DFT results

Calculations on SrCuAg in I-4m2 with r2SCAN yield an electric field gradient V_zz at Cu of 4.05 ×10²¹ V/m², a η of the EFG at Cu of 0.36, an absolute value of eQV_zz/h at the copper nucleus of 21.5 MHz, a Cu NQR frequency ν_NQR (highest line) of 11.0 MHz, an electric field gradient V_zz at Ag of 9.21 ×10²¹ V/m² and a η of the EFG at Ag of 0.24. Calculations on lithium orthogermanate (Li4GeO4) in Cmcm with r2SCAN yield an energy above the convex hull of 0.0 meV/atom, a cohesive energy of the solid of 4.54 eV/atom and a density ρ of 3.19 g/cm3. Calculations on C26H36MnN2O14 in P-1 with r2SCAN+rVV10 yield a theoretical minimum vertical gap between the valence and conduction bands of 2.18 eV. Calculations on Ba2ZnGe3 in Fmmm with r2SCAN yield an E_f of -0.60 eV/atom. Calculations on Cs3TmY2S6 in C2/m with r2SCAN+rVV10 (remark: 4f levels left out) yield a theoretical band gap of 2.44 eV. With r2SCAN+U, we obtain for AgMnF5 in P-1 a net magnetic moment μ of 0.43 μ_B/atom. With r2SCAN, we obtain for GaSnF5 in Immm a Ga–F nearest-neighbor distance of 1.85 Å and a Sn–F nearest-neighbor distance of 2.31 Å. Calculations on KYMgCl6 in P-31c with r2SCAN+rVV10 yield a cell volume per atom of 28.4 Å^3/atom. Calculations on LiP7 in I41/acd with r2SCAN yield a C11 of 37.8 GPa, a C12 of 10.0 GPa, a C13 of 12.0 GPa, a C33 of 58.5 GPa, a C44 of 18.1 GPa and a C66 of 6.6 GPa. Calculations on Cs2Na(CO3)2 in R-3m with r2SCAN yield a L* (CIELAB colour) of 20, a CIELAB a* of 10, a CIELAB b* of -9 and a C*_ab of 13. Calculations on Sr2Cu3AgSb4 in P-4m2 with r2SCAN yield a product of resistivity and electron mean free path along the least favourable axis of 55.9 ×10⁻¹⁶ Ω m². With r2SCAN, we obtain for CeAsS in Pnma a maximum spin moment within an atomic sphere of 0.93 Bohr magnetons and an energy difference E_non-AM − E_AM between the most stable non-altermagnetic and altermagnetic orders of -56 meV per magnetic atom.